First-principles data

GGA-PBEsol gives La4Pt4SbAs3 in No. 44 (remark: doubtful: the cell and its end members may not have kept one structure) a mixing enthalpy with respect to P63/mmc LaPtAs and P63/mmc LaPtSb of 9.056 meV atom⁻¹.